Computed values

[HSE] monoclinic Ta₅Zr₃C₈ [C2/m], V_Ta⁰ (site 1 of 3), supercell of 48 atoms: density of electronic states g(E) within roughly 0.4 eV on either side of the Fermi level = 0.210 states/eV per atom